Calculated properties

potassium iron oxide K3FeO3 in #12; r²SCAN (remark: without scattering by spins); κL along a at 300 K (BTE, r2SCAN) 1.68 W m-1 K-1; lattice thermal conductivity along the b axis at 300 K (BTE, r2SCAN) 1.10 W m-1 K-1; c-axis phonon thermal conductivity κph at T = 300 K (Boltzmann transport equation, r²SCAN meta-GGA) 1.24 W m-1 K-1; κL (avg., isotopically pure, 300 K, r2SCAN-BTE) 1.36 W m-1 K-1; largest eigenvalue of κ_lat (r2SCAN, phonon BTE, T = 300 K) 1.73 W m-1 K-1
K3Tl3Bi2 intermetallic in #63; r²SCAN; E_f -0.3 eV/atom